When a substitutional gallium impurity at the indium site (site 1 of 3) in AlIn6Sb7 in I-4m2 (substitution level 1/12) is calculated with HSE, the calculated widest gap near the Fermi level is 0.503 eV and the calculated gap between filled and empty levels is 0.503 eV.
We ran r²SCAN on the (0001) facet of La2O3 (lanthanum oxide) in R-3c (5.1 Å thick) and found that its ionization energy is 3.53 eV.
We ran r²SCAN on W substituting for Ti in Ti2NbTa2C5 in R-3m (1 in 8) and found that its density of states within about 0.4 eV of the Fermi level is 0.300 states/eV per atom.
When the (10-10) surface of Y2Zn6Ge3 in P-62m (19.4 Å film) is calculated with PET-MAD-S 1.6 (machine-learned potential), the surface energy is 1.14 J/m².